PBE0-D3(BJ) on r2SCAN+rVV10 geometries predicts that the reaction Y-O + HCl → Y-Cl + H-O of one molecule with one Y-O bond in amorphous Y2O3 (at one 2.22 Å bond picked as typical, with the attacked Y bonded to 6 O, and the leaving O to 4 Y at angles of 104°, 106° and 135° to the bond) (remark: a learned potential made the glass) has a calculated gap of the cell at Γ (before the molecule comes) of 5.95 eV. r2SCAN+rVV10 gives the reaction Sr-O + H2 → Sr-H + H-O of one molecule with one Sr-O bond in amorphous SrTiO3 (at one 2.59 Å bond picked as typical, with the attacked Sr bonded to 7 O, and the leaving O to 1 Ti and 3 Sr at angles of 89°, 97° and 110° to the bond, at the transition state) (remark: a learned potential made the glass; other bonds change too; reducing the cations instead may be far more favourable; the attacked bond doesn't fully break) an imaginary wavenumber with the rest of the glass held still of 168 cm-1, a distance from the attacked Sr to the leaving O of 2.74 Å, a distance from the attacked Sr to the molecule's attacking H of 2.67 Å, a distance from the molecule's attacking H to the transferred H of 1.13 Å and a distance from the leaving O to the transferred H of 1.14 Å. rev-vdW-DF2//r2SCAN+rVV10 gives the reaction O-H* + MgCp2 → O-Mg(C5H5)* + CpH (first ligand exchange) on hydroxylated w-ZnO(10-10) (3.0 terminal OH, 3.0 bridging OH and 3.0 H₂O per nm²) (1.34 nm² surface cell) (remark: not checked against measurements; other bonds change too) an adsorption energy before reaction (negative if bound) of -1.13 eV, a reaction energy (from the separated reactants to the separated products) of -0.97 eV, a reaction energy (from the separated reactants to the adsorbed products, before desorption) of -1.54 eV and a desorption energy of the gaseous product of 0.57 eV. optB88-vdW//rev-vdW-DF2 gives the reaction CH3NCCH2* → CH3N* + CH2C* on Al-terminated Ni2Al3(10-11) (remark: not checked against measurements) a reaction energy (each species adsorbed separately) of -0.57 eV. ωB97X-D3(BJ) predicts that the product complex (PC) for NbH₂F₃ + H₂ → NbH₃F₂ + HF (protolysis, gas phase) (singlet spin state) has a Nb-F distance (bond that the reaction breaks) of 2.52 Å, a Nb-F Mayer bond order (bond that the reaction breaks) of 0.13, a H-H distance (bond that the reaction breaks) of 2.51 Å, a H-H Mayer bond order (bond that the reaction breaks) of 0.00, a Nb-H distance (bond that the reaction forms) of 1.74 Å and a Nb-H Mayer bond order (bond that the reaction forms) of 0.98. DD-r2SCAN gives a vacancy of Si next to interstitial O in 4H-SiC [P63mc] (on the hexagonal site of Si, net spin 1 μB at charge +1 and 0 μB at charge 0) (remark: the same atoms are lower as another defect; the spin is unsure; may be a broken-symmetry spin state; such values missed their lab check) a vertical emission energy if radiative (electron capture at charge +1) of 1.63 eV, a vertical photoionization energy (electron release from charge 0) of 3.26 eV, a vertical emission energy if radiative (hole capture at charge 0) of 0.24 eV and a vertical photoionization energy (hole release from charge +1) of 1.87 eV. a mean-field microkinetic model on rev-vdW-DF2 (worse than guessing on published processes) predicts that thermal ALD of NiAl on Al-terminated NiAl(100) from Ni(iPr-dad)2, then Al(CH3CH(CH2)CH3)3 (doses: 10 Pa for 2 s then 100 Pa for 10 s, with 5 s purges, iPr-dad: 1,4-diisopropyl-1,4-diazabutadiene) (remark: this model missed its lab check; the model has no sink for the precursor's carbon, so any that stays limits growth; the cycles deposit an excess of the co-reactant's metal, with solid AlN favoured; the co-reactant alone keeps depositing its own metal) has a net Al growth per cycle (400 °C) of 95000 atoms/nm² and a net Ni growth per cycle (400 °C) of 0.00 atoms/nm². HSE06+rVV10 on r2SCAN+rVV10 geometries predicts that one tantalum atom on an unsupported 1H-MoSe₂ monolayer with two neighbouring columns of selenium removed (remark: not checked against measurements; a trap on the path costs more to leave; leaving the opening costs more) has a barrier to pass through the sheet from where it lands of 0.37 eV. DD-RSH-CAM predicts that interstitial Pt in HfZrO4 [P-1] (an ordered alloy) has a distance from the Pt atom to its nearest neighbour, O (charge +4) of 1.97 Å, a distance from the Pt atom to its nearest neighbour, O (charge +2) of 1.99 Å, a distance from the Pt atom to its nearest neighbour, O (charge 0) of 1.98 Å and a distance from the Pt atom to its nearest neighbour, O (charge -2) of 2.17 Å. rev-vdW-DF2//r2SCAN+rVV10 predicts that the etch step (*O)3SiF + HF(g) + H2O(g) → (*O)2SiF2 + *OH + H2O(g) (HF breaking the Si-O back bond, with H2O as the proton's relay) on α-cristobalite SiO2(101) with 4.9 NH2 per nm² (1.63 nm² cell) (remark: r2SCAN+rVV10 missed its lab check on barriers; a proton is already shared or passed in the adsorbed state; other bonds change too; the surface is metastable, as it has a lower form) has an activation barrier (from the adsorbed state) of 1.34 eV. optB88-vdW//rev-vdW-DF2 gives the reaction Si2Cl6* → 2 SiCl3* on Si-terminated C54-TiSi2(111) precovered with 5.1 I per nm² (surface cell area 1.36 nm²) (remark: the same calculation in rev-vdW-DF2 missed its lab check on clean surfaces' barriers; the surface itself rearranges; the barrier may be too low, as DFT didn't follow the whole path) an activation barrier from the adsorbed reactant of 2.16 eV and an energy of the transition state relative to the gas-phase reactant of 1.48 eV. LAK with a full core hole on r2SCAN geometries gives an O atom (neighbours In at 2.06 Å (which has 5 O), In at 2.10 Å (5 O), In at 2.15 Å (6 O)) in indium zinc oxide (amorphous, 5 In per 1 Zn) (quenched, defect-free, sample ID 3, 1 eV broadening applied, energy calibrant: measured ZnO peak) (remark: not checked against measurements; a learned potential made the glass) a peak cross-section of the O K-edge absorption (1st of 3 peaks) of 0.80 Mb, a peak cross-section of the O K-edge absorption (2nd of 3 peaks) of 0.74 Mb and a peak cross-section of the O K-edge absorption (3rd of 3 peaks) of 0.67 Mb. binary-encounter-Bethe (BEB) theory on G0W0 levels//ωB97X-D3(BJ) predicts that gaseous GeFCl2 (name: dichlorofluorogermyl radical) (remark: not checked against measurements) has a total electron-impact ionization cross section at 100 eV of 10.3 Å², a total electron-impact ionization cross section at 200 eV of 8.18 Å², a total electron-impact ionization cross section at 500 eV of 4.81 Å² and a total electron-impact ionization cross section at 1000 eV of 2.92 Å². RPBE//r2SCAN+rVV10 predicts that the ligand transfer F* + TiCl4 → Cl* + TiFCl3, which hands Cl to a top In atom (originally bonded to 6 F; already with 2 Cl in place of as many F) on InF3(01-12) (1.17 nm² cell) (remark: r2SCAN+rVV10 missed its lab check on barriers; a higher saddle may lie on the way; a lower path may exist; no saddle was found; the ligand ends on another atom) has an overall barrier (largest rise from any state to a later one, desorption included) of 0.09 eV. r2SCAN+rVV10 gives a single Zn atom on free-standing graphene with a divacancy whose rim is decorated with one H on each of its 4 atoms (at the site where it adsorbs) a shortest Zn-H distance of 3.26 Å. HSE06 on r2SCAN+rVV10 geometries predicts that HfO₂:La (monoclinic P21/c, La = 12.5% of cations, compensating V_O = 3.12% of O sites, adjacent cation planes ⊥ polar-phase b filled sequentially with La) (unstrained Hf₂₈La₄O₆₂ supercell) (remark: not checked against measurements) has a highest filled level relative to the polar Pca21 phase's (aligned at the anions) of -0.14 eV and a lowest empty level relative to the polar Pca21 phase's (aligned at the anions) of -0.18 eV. LAK ΔSCF on r2SCAN geometries predicts that an N atom (bonded to 6 Ti at 2.02 to 2.15 Å; 3.0 Å from the defect's centre; 4.2 Å into the electrode from the electrode's other outer plane) at O on N's site (4.2 Å into the electrode from the electrode's outer plane) in a stack of amorphous SiO2 between TiN(001) electrodes with 1.7 more O per nm² (remark: atoms' shifts narrowly missed their lab check; one small model of the interface) has a core-level N 1s binding energy (from the Fermi level, calibrated to one measured line) of 397.31 eV and a core-level N 1s binding-energy shift (relative to the mean line inside the electrode without the defect) of 0.15 eV. PBEsol predicts that the band of the Mo-Cl stretch of Cl bonded to Mo (one mode per cell) at the reacting site after the step MoO2Cl2 → MoO2Cl* + Cl* on bare Ni(111) (0.8 nm² cell) (remark: such values missed their lab check in r2SCAN+rVV10; the product may have lower forms) has a harmonic wavenumber of 415 cm-1. r²SCAN gives a Zn atom (bonded to 3 O; to 4 O without the defect; 2.52 Å from the defect) at an O vacancy holding one H (charge +1; as H on metal; the missing O was bonded to 1 Ga and 3 Zn; nearest metals Ga at 1.9 Å, Zn at 2.0 Å, Zn at 2.5 Å, Zn at 2.6 Å and Zn at 3.5 Å) in gallium zinc oxide (amorphous, 1 Ga per 2 Zn) (remark: not checked against measurements; a learned potential made the glass; without the cell's charged background, about 0.2 eV higher per unit of positive charge; with the core hole its sign may differ) an initial-state Zn 1s binding-energy shift (relative to its element's mean in the defect-free film) of 0.64 eV and an initial-state Zn 1s binding-energy shift (relative to the same atom without the defect) of 0.31 eV. r²SCAN predicts that Sn [I41/amd] (white-tin-type structure, in shear on (010) along [001], other stresses relaxed) has a shortest Sn-Sn distance (among the unstrained crystal's neighbours, at the highest stress) of 3.04 Å and a longest Sn-Sn distance (among the unstrained crystal's neighbours, at the highest stress) of 3.19 Å. LAK ΔSCF on r2SCAN geometries gives a hydroxyl's O at an O vacancy holding two H (charge +2) in indium zinc oxide (amorphous, 1 In per 3 Zn) (remark: a learned potential made the glass; without the cell's charged background, about 0.2 eV higher per unit of positive charge) a core-level O 1s binding-energy shift (relative to its element's mean in the defect-free film, mean over 7 sites) of 1.87 eV, a core-level O 1s binding-energy shift (relative to its element's mean in the defect-free film, lowest of 7 sites) of 1.45 eV and a core-level O 1s binding-energy shift (relative to its element's mean in the defect-free film, highest of 7 sites) of 2.25 eV. PBEsol ΔSCF on r2SCAN+rVV10 geometries gives a Cl atom (bonded to Cl, and to Hf of the surface; accepting an H bond from O) of intact adsorbed Cl2 on OH-terminated m-HfO₂(001) (7.6 bridging OH nm⁻²) (adsorbed at a surface density of 0.95 × 10¹⁴ per cm²) (remark: its lab check passed, but had no case like this; less sure, as electrons probably drifted into a level that the hole pulls down) a core-level Cl 2p3/2 binding energy (from the vacuum level of the adsorbate-free surface, calibrated to one measured line) of 205.77 eV. RPBE//r2SCAN+rVV10 gives the etch step (*Ge)(*Si)SiF2 + H(g) → (*Ge)SiHF2 + *Si• (H• breaking the Si-Si back bond; once the site has reacted with 1 F2) on fluorine-passivated Si₀.₅Ge₀.₅(100)-2×1 surface with a single F bonded to every dimer atom (at a site with one Si that starts bonded to F at 1.59, F at 1.59, Si at 2.34 and Ge at 2.38 Å, whose 2.34 Å bond breaks, 1.22 nm² cell) (remark: not checked against measurements; one random arrangement of the alloy) a reaction energy (from the separated reactants to the product) of -1.32 eV. HSE06 on r2SCAN geometries predicts that a Zn atom (bonded to 4 O at 1.91 to 2.07 Å) in gallium zinc oxide (amorphous, 1 Ga per 1 Zn) (defect-free, melt-quenched sample 5) (remark: such values missed their lab check; a learned potential made the glass) has a quadrupole coupling C_Q of ⁶⁷Zn of -24.0 MHz. HSE06 gives the Te_S + V_S pair on opposite faces of a free-standing 2H-WS₂ monolayer (remark: such sites, shapes and spins missed their lab check) a net spin moment (charge 0) of 0.0 μB, a distance from the Te atom to its nearest neighbour, W (charge 0) of 2.69 Å, a Bader charge of the Te atom (charge 0) of -0.18 e, a net spin moment (charge -1) of 1 μB, a distance from the Te atom to its nearest neighbour, W (charge -1) of 2.69 Å and a Bader charge of the Te atom (charge -1) of -0.26 e. rev-vdW-DF2//r2SCAN+rVV10 gives H₂ adsorbate on Si(111) with a complete Si–Cl termination layer (molecularly adsorbed at 0.87 per nm²) (remark: not checked against measurements) an adsorption energy (negative if bound) of -0.04 eV. r²SCAN predicts that an In atom (bonded to 5 O; to 6 O without the defect; 2.49 Å from the defect) at an O vacancy (charge 0; the missing O was bonded to 1 In and 2 Ga; nearest metals Ga at 1.6 Å, Ga at 1.8 Å, In at 2.5 Å, Ga at 3.0 Å and Zn at 3.2 Å) in In-Ga-Zn oxide (amorphous, 1:3:2 metal atomic ratio) (remark: not checked against measurements; a learned potential made the glass; with the core hole its sign may differ) has an initial-state In 1s binding-energy shift (relative to its element's mean in the defect-free film) of 0.51 eV and an initial-state In 1s binding-energy shift (relative to the same atom without the defect) of 0.47 eV. PBEsol gives diffusion of the interstitial B along the Σ5 (310)[001] symmetric tilt grain boundary in CsCl-type RuAl (remark: not checked against measurements) a segregation energy from the same defect in bulk RuAl (negative if bound) of -1.41 eV. r2SCAN on HSE06 geometries gives the Te_{As}–As_{Ga} complex in zinc-blende GaAs [F-43m] (charge 0, spin 1/2, about C3v symmetry, nucleus: As with 4 Ga at 2.45 to 2.46 Å, 6.15 Å from the atom with the most spin, mean of 6 alike) (remark: the isotropic part lacks core polarization; in a test radical the isotropic part was over 25% off the all-electron value) an isotropic ⁷⁵As hyperfine coupling a of 45.9 MHz and an axial ⁷⁵As hyperfine coupling b (A∥ = a + 2b) of 1.10 MHz. ωB97X-D3(BJ) gives gaseous RhH(CH2CHCH2)F(CO)2 a dipole moment of 4.15 D. binary-encounter-Bethe (BEB) theory on G0W0 levels//ωB97X-D3(BJ) gives gaseous In(O)Me (name: methyloxoindium) (remark: this method missed its lab check) a peak total electron-impact ionization cross section of 9.77 Å². r2SCAN+rVV10//rev-vdW-DF2 gives NH3 adsorbed on Mo(321) precovered with 14.4 NH per nm² (1.11 nm² cell) (remark: the same calculation in rev-vdW-DF2 missed its lab check on clean surfaces; the search may have missed a lower arrangement of the layer) an adsorption energy (negative if bound) of -0.80 eV and a change in adsorption energy from the clean surface (positive if weaker) of 0.50 eV.